DFT results

Calculations on cleavage through a sheet of Nb on Al sites in the (111) plane of Al [Fm-3m] (3.63 Nb per nm² or 1 per 4 primitive cells of the plane, neutral cell, cut between atomic planes 2.30 Å apart, with Nb in the crystal before cleaving) with DFT (r2SCAN) (remark: estimated from the stress that remains) yield a sheet-normal dilatation of 0.10 Å.

With DFT (r2SCAN), we obtain for cleavage through a sheet of Ru on Cu sites in the (100) plane of Cu [Fm-3m] (3.92 Ru per nm² or 1 per 4 primitive cells of the plane, neutral cell, cut between atomic planes 1.79 Å apart, with Ru in the crystal before cleaving) (remark: estimated from the stress that remains) a sheet-normal dilatation of 0.08 Å.